{"compound": "aqueous conversion of [MoO(H2PO4)(OH)2(H2O)2] (distorted octahedral, doublet, ligand bound by 1 phosphoryl O, protonated at phosphoryl O ×2) to [MoO(H2PO4)(OH)2(H2O)] (square pyramidal, doublet, ligand bound by 1 phosphoryl O, protonated at phosphoryl O ×2)", "system": "balanced by liquid water; ligand, in any protonation state: phosphate", "method": "PBE0-D3(BJ)/SMD//B3LYP-D4 with no outer waters", "remark": "not checked against measurements", "standard-state Gibbs free energy change (25 °C) [kJ mol⁻¹]": -0.7}